Calculated properties

SG4 run on Pt-In compound Pt₃In₂ in P6₃/mmc finished: electronic DOS in a window of about ±0.4 eV centered on the Fermi energy = 0.234 states/eV per atom
GGA-PBEsol run on Y5Ir3 in Cc, Lu substituting for Y (5-fold site), 1 in 20 finished: electronic DOS in a window of about ±0.4 eV centered on the Fermi energy = 0.734 states/eV per atom
HSE06 run on In2Au2Sn3 in I4mm, Hg substituting for In (12-fold site), 1 in 10 finished: electronic DOS in a window of about ±0.4 eV centered on the Fermi energy = 0.344 states/eV per atom
HSE06 run on Ba₂SrTaO₆ (barium strontium tantalum oxide) in P2₁/c, Na_Sr, substituted fraction x = 1/4 finished: electronic DOS in a window of about ±0.4 eV centered on the Fermi energy = 0.634 states/eV per atom
LDA run on Ti₃Te (titanium telluride) in Pm-3n, Bᵢ (q = 0), 32-atom host supercell finished: electronic DOS in a window of about ±0.4 eV centered on the Fermi energy = 1.238 states/eV per atom
r2SCAN+rVV10 run on HfMoZr₂Se₈ (hafnium molybdenum zirconium selenide) in C2/m finished: electronic DOS in a window of about ±0.4 eV centered on the Fermi energy = 0.462 states/eV per atom
r2SCAN+SOC run on ZrGaSe (zirconium gallium selenide) in P4/nmm, Gaᵢ (q = 0), 24-atom host supercell finished: electronic DOS in a window of about ±0.4 eV centered on the Fermi energy = 0.239 states/eV per atom
v2-sregTM run on Sc3Co2Si3 in Cmcm, Sb substituting for Si (next to 3 Co, 5 Sc and 1 Si), 1 in 18 finished: electronic DOS in a window of about ±0.4 eV centered on the Fermi energy = 0.649 states/eV per atom
OFR2 run on Y₂TeSe in P4mm, V_Se (q = 0), 32-atom host supercell finished: electronic DOS in a window of about ±0.4 eV centered on the Fermi energy = 0.522 states/eV per atom
AM05 run on Ti3Pt4Si4 in C2/m, neutral Pt interstitial, 33-atom cell finished: electronic DOS in a window of about ±0.4 eV centered on the Fermi energy = 0.617 states/eV per atom
r²SCAN run on GaAlNP in P-4m2, Sn_Al, substituted fraction x = 1/8 finished: electronic DOS in a window of about ±0.4 eV centered on the Fermi energy = 0.064 states/eV per atom
GAM run on Zr₃TiN (zirconium titanium nitride) in R-3m, O_N, substituted fraction x = 1/7 finished: electronic DOS in a window of about ±0.4 eV centered on the Fermi energy = 0.956 states/eV per atom
rev-vdW-DF2 run on Ti₅Si (titanium silicide) in R32, Nᵢ (q = 0), 24-atom host supercell finished: electronic DOS in a window of about ±0.4 eV centered on the Fermi energy = 1.040 states/eV per atom
vdW-DF2 run on Sr-In-Ga compound Sr₅InGa₅ in P-6m2, Heᵢ (q = 0), 33-atom host supercell finished: electronic DOS in a window of about ±0.4 eV centered on the Fermi energy = 0.534 states/eV per atom
GGA-PBEsol run on Yb₃Cu₄Si₄ (ytterbium copper silicide) in C2/m, Bi_Si (6-fold site), substituted fraction x = 1/12 (remark: doubtful: two programs disagree under PBEsol) finished: electronic DOS in a window of about ±0.4 eV centered on the Fermi energy = 3.428 states/eV per atom
GGA-PBEsol run on rhombohedral Bi, K_Bi, substituted fraction x = 1/32 finished: electronic DOS in a window of about ±0.4 eV centered on the Fermi energy = 0.386 states/eV per atom
r²SCAN run on Y-Au-Sn compound Y₆Au₅Sn in Cmmm, V_Y (q = 0) (next to 7 Au, 1 Sn and 6 Y), 36-atom host supercell finished: electronic DOS in a window of about ±0.4 eV centered on the Fermi energy = 0.560 states/eV per atom
GGA-PBEsol run on Y-Cd-Ag compound Y₁₀CdAg in I4/mmm finished: electronic DOS in a window of about ±0.4 eV centered on the Fermi energy = 1.407 states/eV per atom, arithmetic mean of the Voigt and Reuss shear moduli = 25.17 GPa, polycrystalline Young's modulus (Hill) = 63.97 GPa, maximum zone-centre vibrational frequency of the computational cell = 151.2 cm-1, mixing enthalpy with respect to P4/mmm Y₅Ag and P4/mmm Y₅Cd = 2.356 meV/atom, Poisson's ratio from the Hill-averaged bulk and shear moduli = 0.271
r2SCAN+SOC run on Pt₁₀GeSi₄ in P-1 finished: electronic DOS in a window of about ±0.4 eV centered on the Fermi energy = 0.243 states/eV per atom
r2SCAN+SOC run on Cu₂HgGeS₂Te₂ in Fmm2, Zn_Cu, substituted fraction x = 1/8 finished: electronic DOS in a window of about ±0.4 eV centered on the Fermi energy = 0.148 states/eV per atom
HSE06 run on Ta3Nb2CrC6 in P3m1, Fe substituting for Cr, 1 in 4 finished: electronic DOS in a window of about ±0.4 eV centered on the Fermi energy = 0.242 states/eV per atom, spin polarization near the Fermi level = -12.30 %, cell spin magnetic moment = 11.24 Bohr magnetons, maximum spin magnetic moment on a single atom = 3.647 Bohr magnetons
r²SCAN run on Pd-Au compound Pd₃Au₈ in C2/m, Auᵢ (q = 0), 33-atom host supercell finished: electronic DOS in a window of about ±0.4 eV centered on the Fermi energy = 0.308 states/eV per atom
HSE06 run on monoclinic Nb₆C₅ in C2/m, In_Nb (site 1 of 2), substituted fraction x = 1/18 finished: electronic DOS in a window of about ±0.4 eV centered on the Fermi energy = 0.260 states/eV per atom
HSE06 run on WB2 in R-3m finished: electronic DOS in a window of about ±0.4 eV centered on the Fermi energy = 0.238 states/eV per atom
GGA-PBEsol run on Sc-Au-Ga compound Sc₆Au₅Ga in Cmmm finished: electronic DOS in a window of about ±0.4 eV centered on the Fermi energy = 0.763 states/eV per atom, arithmetic mean of the Voigt and Reuss shear moduli = 35.53 GPa, polycrystalline Young's modulus (Hill) = 96.31 GPa, Poisson's ratio from the Hill-averaged bulk and shear moduli = 0.355, aggregate compressional wave velocity VP = 4.034 km s⁻¹, polycrystalline transverse sound velocity = 1.912 km s⁻¹
OFR2 run on Ag8Sn in I4/mmm, Pb substituting for Ag (next to 10 Ag and 2 Sn), 1 in 24 finished: electronic DOS in a window of about ±0.4 eV centered on the Fermi energy = 0.277 states/eV per atom
SG4 run on Sc₂Rh₄ZnGe (scandium rhodium zinc germanide) in C2/m (remark: doubtful: the average over energy may be far from the value at the Fermi level itself, and can even change the other way) finished: electronic DOS in a window of about ±0.4 eV centered on the Fermi energy = 0.260 states/eV per atom
GAM run on Au-Zn-Sn compound Au₆Zn₈Sn in R-3, Nᵢ (q = 0), 30-atom host supercell finished: electronic DOS in a window of about ±0.4 eV centered on the Fermi energy = 0.268 states/eV per atom
GGA-PBEsol run on Hf₂TiN₂ (hafnium titanium nitride) in C2/m, S_N (next to 5 Hf and 1 Ti), substituted fraction x = 1/12 finished: electronic DOS in a window of about ±0.4 eV centered on the Fermi energy = 0.438 states/eV per atom
MVS run on Nb2W2S7Te in P1, neutral S vacancy (site 1 of 7), 24-atom cell finished: electronic DOS in a window of about ±0.4 eV centered on the Fermi energy = 0.316 states/eV per atom
vdW-DF-cx run on TiMoS2Te2 in P-6m2, In substituting for Mo, 1 in 4 finished: electronic DOS in a window of about ±0.4 eV centered on the Fermi energy = 0.688 states/eV per atom
GAM run on Ti5In2 in C2/m, Cd substituting for In, 1 in 8 finished: electronic DOS in a window of about ±0.4 eV centered on the Fermi energy = 1.190 states/eV per atom